r2SCAN+rVV10 with HSE06 band edges run on Bi2TeO6 (010)/strontium oxide (100) finished: valence band step from the substrate to the film = 0.216 eV, conduction band step from the substrate to the film = -1.59 eV
r2SCAN+rVV10 with HSE06 band edges run on I41/a SrZnF4(001) on F-43m GaAs(110), fit 2 finished: valence band step from the substrate to the film = -4.99 eV, conduction band step from the substrate to the film = 1.36 eV
r2SCAN+rVV10 with HSE06 band edges run on c-BN (110)/Ca3VN3 (100), fit 2 finished: valence band step from the substrate to the film = -3.68 eV, conduction band step from the substrate to the film = 0.202 eV
r2SCAN+rVV10 with HSE06 band edges run on KPrO2 (0001)/strontium fluoride (111) (remark: 4f levels left out) finished: valence band step from the substrate to the film = 7.01 eV, conduction band step from the substrate to the film = 2.97 eV